{"formula": "sublimation 1/2 Cd2(S2CNEt2)4(s) → CdC10H20N2S4(g)", "case": "molecular solid, P21/c, 2 f.u. per primitive cell", "xc": "rev-vdW-DF2", "remark": "this method missed its lab check on differences between like compounds; probably too high, as the crystal has no thermal expansion or disorder", "molar entropy of sublimation at T = 298 K and p = 1 bar [J/(mol K)]": 258}
{"formula": "solid V(NMe2)4", "case": "molecular solid, P-1, 4 f.u. per primitive cell", "xc": "rev-vdW-DF2", "remark": "this method missed its lab check on differences between like compounds; probably too high, as the crystal has no thermal expansion or disorder", "molar entropy of sublimation at T = 298 K and p = 1 bar [J/(mol K)]": 216}
{"formula": "solid Ru(C6H8)(C6H6) (C6H8 has SMILES C1=CCCC=C1)", "case": "molecular solid, SG P212121, 4 f.u./primitive cell", "xc": "rev-vdW-DF2", "remark": "this method missed its lab check on differences between like compounds; probably too high, as the crystal has no thermal expansion or disorder; a very soft mode may overstate the entropy and pressure", "molar entropy of sublimation at T = 298 K and p = 1 bar [J/(mol K)]": 207}
{"formula": "solid Ti(C7H7)(C5H4Me) (C7H7 has SMILES C1=CC=C[CH-]C=C1)", "case": "molecular crystal, P21/c symmetry, primitive-cell Z = 4, hypothetical structure with the Zr analogue as template", "xc": "rev-vdW-DF2", "remark": "this method missed its lab check on differences between like compounds; probably too high, as the crystal has no thermal expansion or disorder; a very soft mode may overstate the entropy and pressure", "molar entropy of sublimation at T = 298 K and p = 1 bar [J/(mol K)]": 201}
{"formula": "solid Ni(C6H14NO)2 (C6H14NO has SMILES CN(C)C(C)(C)C[O-])", "case": "molecular crystal, orthorhombic, Pbca, Z = 4", "xc": "rev-vdW-DF2", "remark": "this method missed its lab check on differences between like compounds; probably too high, as the crystal has no thermal expansion or disorder", "molar entropy of sublimation at T = 298 K and p = 1 bar [J/(mol K)]": 220}
{"formula": "sublimation Cu3(C5HF6N2)3(s) → Cu3(C5HF6N2)3(g) (C5HF6N2 has SMILES FC(F)(F)c1cc(C(F)(F)F)[n-]n1)", "case": "molecular solid, P-1, 2 f.u. per primitive cell", "xc": "rev-vdW-DF2", "remark": "this method missed its lab check on differences between like compounds; probably too high, as the crystal has no thermal expansion or disorder; a very soft mode may overstate the entropy and pressure", "molar entropy of sublimation at T = 298 K and p = 1 bar [J/(mol K)]": 289}
{"formula": "the sublimation 1/2 Y2(C4H14NSi2)6(s) → YC12H42N3Si6(g) (C4H14NSi2 has SMILES C[SiH](C)[N-][SiH](C)C)", "case": "molecular crystal, space group P-1, 2 formula units per primitive cell", "xc": "rev-vdW-DF2", "remark": "this method missed its lab check on differences between like compounds; probably too high, as the crystal has no thermal expansion or disorder", "molar entropy of sublimation at T = 298 K and p = 1 bar [J/(mol K)]": 336}
{"formula": "sublimation of solid Ta2Br10 to gaseous Ta2Br10", "case": "molecular solid, C2/m, 3 f.u. per primitive cell", "xc": "rev-vdW-DF2", "remark": "this method missed its lab check on differences between like compounds; probably too high, as the crystal has no thermal expansion or disorder", "molar entropy of sublimation at T = 298 K and p = 1 bar [J/(mol K)]": 215}
{"formula": "solid C13H36Si4 (SMILES C[Si](C)(C)C([Si](C)(C)C)([Si](C)(C)C)[Si](C)(C)C)", "case": "molecular solid, SG P213, 4 f.u./primitive cell", "xc": "rev-vdW-DF2", "remark": "this method missed its lab check on differences between like compounds; probably too high, as the crystal has no thermal expansion or disorder", "molar entropy of sublimation at T = 298 K and p = 1 bar [J/(mol K)]": 201}
{"formula": "Cr(CH3COCHCOCH3)3 in solid form", "case": "molecular solid, P21/c, 4 f.u. per primitive cell", "xc": "rev-vdW-DF2", "remark": "this method missed its lab check on differences between like compounds; probably too high, as the crystal has no thermal expansion or disorder", "molar entropy of sublimation at T = 298 K and p = 1 bar [J/(mol K)]": 282}
{"formula": "Zr(BH4)4 in the solid state", "case": "P-43m phase, molecular solid, 1 formula unit in each primitive cell", "xc": "rev-vdW-DF2", "remark": "this method missed its lab check on differences between like compounds; probably too high, as the crystal has no thermal expansion or disorder; the crystal has an imaginary mode", "molar entropy of sublimation at T = 298 K and p = 1 bar [J/(mol K)]": 154}
{"formula": "the sublimation 1/2 Ga2Cl4H2(s) → GaCl2H(g)", "case": "molecular crystal, space group C2/c, 2 formula units per primitive cell", "xc": "rev-vdW-DF2", "remark": "this method missed its lab check on differences between like compounds; probably too high, as the crystal has no thermal expansion or disorder; a very soft mode may overstate the entropy and pressure", "molar entropy of sublimation at T = 298 K and p = 1 bar [J/(mol K)]": 173}